DFT results

Within r2SCAN+rVV10, the reaction AsH3(g) → AsH2* + H* (dissociative adsorption) at the two atoms of one dimer (bare Ge and bare Ge) on clean Ge-terminated Si(001)-(2×1) (three Ge layers) (2.36 nm² simulation cell) is found to have a d(As–Ge) at the TS (bond formed) of 2.47 Å, a d(H–Ge) at the TS (bond formed) of 1.99 Å, a TS bond length of the As–H bond that is cleaved of 1.71 Å and a lower bound on the imaginary vibrational wavenumber of the transition state of 851 1/cm.